Calculated properties

La2ScInO6 [P21/c] / PBEsol / compression modulus 160 GPa